First-principles data

Compound; Space group; Functional; Result
Rb3Sc2TiSe6; C2/m; r2SCAN+rVV10; J_s 0.037 T
hexagonal RbY2InSe4; P-6m2; r2SCAN+rVV10; "m_h* (ab plane) 1.6 m_e; m*_h,∥c 0.35 m_e"